* LiVSi$_{2}$O$_{6}$ clinopyroxene (space group C2/c, #15): r²SCAN+U number of electrons in occupied 3d states per V atom 3.1, V 3d-band center vs. VBM (occupied states) -2.14 eV, number of electrons in occupied 3p states per Si atom 0.9, Si 3p-band center vs. VBM (occupied states) -6.25 eV, number of electrons in occupied 2p states per O atom 5.2, O 2p-band center vs. VBM (occupied states) -4.45 eV
* B5 Lu3 O12 (space group Pmna, #53): r2SCAN number of electrons in occupied 2p states per O atom 4.9, O 2p-band center vs. VBM (occupied states) -3.25 eV
* Mn1 Ni1 Se2 (space group P$\bar{3}$m1, #164): r2SCAN m* of holes parallel to the (001) plane 0.73 m_e, m$_{h}$* along c 0.44 m_e
* Li2 Sr3 Tl1 (space group P$\bar{3}$m1, #164): r2SCAN average interband contribution to Im(ε) in the 800–2500 nm range 25
* BaPtZn2P (space group I4mm): r2SCAN reflection dip wavelength λ$_{dip}$ 600 nm, dip reflectivity R$_{dip}$ 38 %
* Mg6 Pt2 Rh1 (space group P$\bar{3}$m1, #164): r2SCAN reflectivity (450 nm) 56 %, reflectivity (550 nm) 56 %, reflectivity (633 nm) 61 %, reflectivity (650 nm) 62 %
* Br1 F3 Tl2 (space group C2/m, #12): r²SCAN+rVV10 calculated E$_{g}$ (direct) 2.10 eV, calculated band gap including spin-orbit coupling 1.92 eV
* C$_{8}$H$_{6}$O$_{4}$ (space group P$\bar{1}$, #2): r²SCAN+rVV10 number of electrons in occupied 2p states per C atom 2.5, C 2p-band center vs. VBM (occupied states) -5.72 eV, number of electrons in occupied 1s states per H atom 0.6, H 1s-band center vs. VBM (occupied states) -6.52 eV, number of electrons in occupied 2p states per O atom 4.4, O 2p-band center vs. VBM (occupied states) -5.08 eV